Simulation summary

Compound & Symmetry & Case & Theory & Remark & Classical hole trapping barrier from configuration-coordinate potential energy curves, defect charge -1 before capture [eV] \\
\hline
β-Ga2O3 & C2/m & Na on Ga's site, on the Ga site with 6 O neighbours at a mean 2.00 Å, net spin 0 μB at charge 0 and 1 μB at charge -1 & HISS & a lower electronic state was found; one vibration describes it poorly; the host also self-traps holes; such barriers missed their lab check, and real ones can be far lower & 0.79 \\